## HfTi2C2 (space group R-3m)
r2SCAN+SOC results
remark: doubtful: it includes the strain energy of another functional's geometry
ΔEf: -0.89 eV per atom

## A15 Mo3Si
r²SCAN results
ΔEf: -0.33 eV per atom
experiment: formation enthalpy -27.82 kcal/mol (298 K)

## ZrMoTe4 (space group Cm), two-dimensional structure, 1L
HSE06 results
remark: doubtful: it includes the strain energy of another functional's geometry
ΔEf: -0.54 eV per atom

## Cs2RuF2IBr3 (space group Fmm2)
r²SCAN results
ΔEf: -1.69 eV per atom

## LaPtAs (space group I41md)
PBEsol results
ΔEf: -1.28 eV per atom

## ordered IrSbTe0.75S0.25 (space group R3)
MACE-MPA-0+D3(BJ) (machine-learned potential) results
ΔEf: -0.46 eV per atom

## HfNbMnCo (space group F-43m)
r2SCAN+rVV10 results
remark: doubtful: it includes the strain energy of another functional's geometry
ΔEf: -0.15 eV per atom

## Pd4Cd5 (space group I4/mmm)
r²SCAN results
ΔEf: -0.33 eV per atom

## MoNiAs (space group P-62m)
HSE06 results
remark: doubtful: it includes the strain energy of another functional's geometry
ΔEf: -0.26 eV per atom

## Ti2CoNiSi2 (space group Pmc21)
PET-OMat-S (machine-learned potential) results
ΔEf: -0.81 eV per atom

## Ni4Al (space group Imma)
LDA results
remark: doubtful: it includes the strain energy of another functional's geometry
ΔEf: -0.31 eV per atom

## V5Ir (space group Cmmm)
r2SCAN+rVV10 results
ΔEf: -0.35 eV per atom

## ordered Rb0.2K0.8F (space group C2/m)
LDA results
remark: doubtful: it includes the strain energy of another functional's geometry
ΔEf: -2.88 eV per atom

## W3Ta2NbPt6 (space group C2/m)
PBEsol results
ΔEf: -0.45 eV per atom

## MgScNi (space group P-62m)
optPBE-vdW results
ΔEf: -0.31 eV per atom

## Cs2SO3 (space group P-3m1)
SevenNet-l3i5 (machine-learned potential) results
ΔEf: -1.70 eV per atom
experiment: Cs2SO3 (phase not stated): formation enthalpy -1103 kJ/mol (298 K)

## Hf4P5 (space group I4/m)
HSE06 results
remark: doubtful: it includes the strain energy of another functional's geometry
ΔEf: -1.21 eV per atom

## Mo3Si4C7 (space group R3m)
PET-OMat-S (machine-learned potential) results
ΔEf: 0.13 eV per atom

## Rb2NbVO2I8 (space group P-1)
r2SCAN+D3(BJ) results
ΔEf: -1.45 eV per atom

## Mg2Y3Sc (space group P4/mmm)
r2SCAN+SOC results
remark: doubtful: it includes the strain energy of another functional's geometry
ΔEf: -0.06 eV per atom

## SnPbTi2O6 (space group I4mm)
HSE06 results
ΔEf: -2.40 eV per atom

## Cd4Hg2SeSTe4 (space group C222)
LDA results
remark: doubtful: it includes the strain energy of another functional's geometry
ΔEf: -0.34 eV per atom

## bixbyite Y2O3
HSE06 results
remark: doubtful: it includes the strain energy of another functional's geometry
ΔEf: -3.74 eV per atom
experiment: formation enthalpy -1906.7 kJ/mol

## TaNbPdS6 (space group Cm)
TM results
remark: doubtful: it includes the strain energy of another functional's geometry
ΔEf: -0.93 eV per atom